Simulation summary

compound; space group; method; remark; K_0 [GPa]; experiment
hexagonal Ta2V3C2N3; P-6m2, hexagonal; MACE-MPA-0 (machine-learned potential); -; 269; -
orthorhombic In3P2As; Imm2, orthorhombic; GFN1-xTB (tight binding); -; 62; -
orthorhombic V5Au; Cmmm, orthorhombic; HSE06; -; 205; -
tetragonal ScPtNiZn; I-4m2, tetragonal; PBEsol; -; 158; -
cubic CaCo3B; Pm-3m, cubic; PBEsol; -; 155; -
tetragonal Mg2CuGaS4; I-42m, tetragonal; PBEsol; -; 70; -
LaNiBi; P63/mmc; HSE06; -; 79; -
cubic K2NbBiO6; Fm-3m, cubic; PET-OMAD-S (machine-learned potential); -; 138; -
monoclinic LaGaSe2; P21/m, monoclinic; PBEsol; -; 62; -
tetragonal AgCuAl2Te4; I-42m, tetragonal; HISS; -; 53; -
trigonal PtVTe3S; P3m1, trigonal; r2SCAN+D3(BJ); -; 47; -
tetragonal Ti3WZn2; P4/mmm, tetragonal; PBEsol; -; 141; -
tetragonal Al2CTe; P-4m2, tetragonal; MACE-MPA-0 (machine-learned potential); doubtful: it relaxed to a cell whose proportions differ from the given one's by over 8%; 86; -
rock-salt GaN; Fm-3m; LDA; -; 250; bulk modulus = 208 GPa (rock salt, high-pressure phase, bulk sample, high-pressure X-ray diffraction)
monoclinic Sc4Ga5Si3; Cm, monoclinic; PBEsol; -; 87; -
orthorhombic GaVO4; Cmcm, orthorhombic; PET-OMAD-S (machine-learned potential); -; 99; -